## CaAu₂SnS₄ (I222)
DFT-r2SCAN results
r2SCAN band gap without spin-orbit coupling: 1.41 eV

## TaPt₆Ag (P4/mmm)
DFT-r2SCAN results
n(Ta 5d) per atom summed over filled states: 3.7
occupied Ta 5d band centre relative to EF: -4.02 eV
n(Pt 5d) per atom summed over filled states: 9.0
occupied Pt 5d band centre relative to EF: -3.47 eV
n(Ag 4d) per atom summed over filled states: 9.8
occupied Ag 4d band centre relative to EF: -4.27 eV

## Ba₂ZnTeS₅ (Cmc2₁)
r2SCAN + spin-orbit coupling results
valence-band spin splitting Δv: 2 meV
energy separation of the spin-split conduction bands: 9 meV
linear spin-splitting coefficient of the conduction band: 0.09 eV Å

## Ac₂MgCoO₆ (Fm-3m)
DFT-HSE06 results
theoretical lowest direct bandgap: 2.84 eV
theoretical band gap with SOC: 2.72 eV

## Ti₂SiAs₃ (P-4m2)
DFT-r2SCAN results
G: 74.7 GPa
E-modulus: 187 GPa
Poisson ratio: 0.25
mass density: 5.98 g cm⁻³
bulk modulus −V(∂P/∂V): 127 GPa
universal anisotropy factor AU: 0.83

## CeCrZrO₆ (P4₂nm)
r2SCAN+U results
magnitude of CQ(Zr): 31.6 MHz
highest-frequency Zr NQR line: 9.44 MHz

## TlBrF (Pm)
r2SCAN+rVV10 results
Tl–F nearest-neighbor distance: 2.13 angstrom
Tl–Br nearest-neighbor distance: 2.60 angstrom

## LiFeV(P2O7)2 (P1)
r2SCAN+U results
effective density of states in the valence band at 300 K: 7.7e+20 per cm³
splitting between the top valence band and the next same-spin band: 0.47 eV
energy distance to the opposite-spin VBM: 0.55 eV

## Sr₂MgAs₂ (Ibam)
r2SCAN+rVV10 results
mean atomic volume: 28.2 Å^3/atom

## Sc2VPt9 (P4/mmm)
DFT-r2SCAN results
G: 103 GPa
E-modulus: 269 GPa
Poisson ratio: 0.31
mass density: 17 g cm⁻³
bulk modulus −V(∂P/∂V): 230 GPa
universal anisotropy factor AU: 0.26

## C40H24F4N2O8Rh2 (P-1)
r2SCAN+rVV10 results
distance to the convex hull: 264 meV per atom
atomisation energy per atom: 5.43 eV atom⁻¹
mass density: 1.66 g cm⁻³

## SrPdIn₂Sn (I4mm)
DFT-r2SCAN results
unscreened free-carrier plasma energy ħω_p: 5.16 eV
energy of the lowest plasmon mode: 11.70 eV
−ε′/ε″ (633 nm): 0.01
absorptance averaged over the solar spectrum in the opaque limit: 41 %
visible transmittance T_vis at a film thickness of 10 nm: 20 %
width of the hyperbolic frequency range: 0.00 eV

## Cs₂RbPuF₆ (Fm-3m)
r2SCAN+U results
abs(m_spin) on Pu (SOC): 4.20 μ_B
net spin magnetisation including spin-orbit coupling: 4.86 μB per formula unit

## BaLaMg₂Rh (P4/mmm)
DFT-r2SCAN results
DOS at the Fermi level: 0.62 per eV per atom

## GeNb3Te6 (Pnma)
r2SCAN+rVV10 results
C44: 11.3 GPa
C55: 49.5 GPa
C66: 11.3 GPa

## half-Heusler MnIrSb
DFT-r2SCAN results
n(Mn 3d) per atom summed over filled states: 5.5
occupied Mn 3d band centre relative to EF: -2.75 eV
n(Ir 5d) per atom summed over filled states: 8.3
occupied Ir 5d band centre relative to EF: -3.02 eV
n(Sb 5s) per atom summed over filled states: 1.6
occupied Sb 5s band centre relative to EF: -10.24 eV

## La6Ag5Au (Cmmm)
DFT-r2SCAN results
mean atomic volume: 27.6 Å^3/atom

## K₆Po₂O (P-3m1)
r2SCAN+rVV10 results
n(K 3p) per atom summed over filled states: 6.0
potassium 3p band centre (filled states only, valence band top at zero): -13.80 eV
n(Po 6p) per atom summed over filled states: 5.3
polonium 6p band centre (filled states only, valence band top at zero): -0.75 eV
n(O 2p) per atom summed over filled states: 5.4
oxygen 2p band centre (filled states only, valence band top at zero): -0.23 eV

## Cs4GeS4 (P42/nmc)
DFT-HSE06 results
theoretical lowest direct bandgap: 3.67 eV
theoretical band gap with SOC: 3.61 eV

## ordered IrIn₀.₂Ga₀.₈ (P4/mmm)
DFT-r2SCAN results
mean atomic volume: 14.4 Å^3/atom

## NaPO₃NH₃ (P6₃)
DFT-r2SCAN results
oxygen electric field gradient (Vzz): 7.80 ×10²¹ V/m²
quadrupole asymmetry parameter for oxygen: 0.10
magnitude of CQ(O): 4.83 MHz
highest-frequency O NQR line: 1.45 MHz
nitrogen electric field gradient (Vzz): -0.065 ×10²¹ V/m²
quadrupole asymmetry parameter for nitrogen: 0.00

## FeCo2Ge4 (C2/m)
DFT-r2SCAN results
magnetic moment: 0.00 μB/atom

## 1:2 ordered perovskite Ba₃CaNb₂O₉
r2SCAN shifted to the HSE06 gap results
refractive index for 589 nm light polarised normal to the c axis: 2.13
refractive index at 589 nm for light polarized along c: 2.10

## Rb₄MgPu₃O₁₂ (Im-3m)
DFT-r2SCAN results
Pu–O nearest-neighbor distance: 1.95 angstrom
Mg–O nearest-neighbor distance: 2.28 angstrom
Rb–O nearest-neighbor distance: 3.00 angstrom